First-principles data

Within ωB97M-V/SMD//B3LYP-D4 with no outer waters, aqueous [AsO(PO4)(OH)]³⁻ (trigonal pyramidal, singlet, ligand bound by 1 phosphoryl O; ligand, in any protonation state: phosphate) is found to have a WBO(As–O, ligand phosphoryl) of 0.62, an As–O(oxo) WBI of 1.15 and a Wiberg index for the arsenic–hydroxide bond of 0.70.